Computed values

crystal  system  theory  remark  result
cubic-derived (Fm-3m) HfO₂ (111) film with 5 layers of metal ions and vacuum on both sides  at -1.5% biaxial strain, bare, held to its symmetry  r²SCAN on r²SCAN+rVV10 geometries  not checked against measurements; keeps its phase only while its symmetry is held  surface energy σ (mean of both faces, relative to the equally strained crystal) 0.9 J/m2; energy difference ΔE relative to the undeformed monoclinic (P21/c) bulk crystal 501.8 meV per cation; vacuum-level difference ΔE_vac between the two sides (absolute value) 0.00 eV
a free-standing (111) film of 5 cation layers cut from monoclinic (P21/c) Hf0.5Zr0.5O2  Hf and Zr in alternate planes, at -1.5% biaxial strain, bare  one-shot HSE06 on r²SCAN+rVV10 orbitals and geometries  not checked against measurements  surface energy σ (mean of both faces, relative to the equally strained crystal) 1.2 J/m2; energy difference ΔE relative to the undeformed monoclinic (P21/c) bulk crystal 384.8 meV per cation; parent-crystal energy at the film's strain, referenced to the bulk monoclinic P21/c phase at zero strain 20.7 meV per cation
slab model of the antipolar orthorhombic Pbca ZrO₂ (001) surface (free-standing, 5 cation layers)  Miller indices referred to a 10.1 × 5.3 × 5.1 Å cell, clean surface  r²SCAN+rVV10  not checked against measurements  surface energy σ (mean of both faces) 2.0 J/m2; E_rel (reference: bulk monoclinic P21/c) 690.6 meV per cation; parent-crystal ΔE vs. bulk monoclinic (P21/c) 21.0 meV per cation; vacuum-level difference ΔE_vac between the two sides (absolute value) 0.00 eV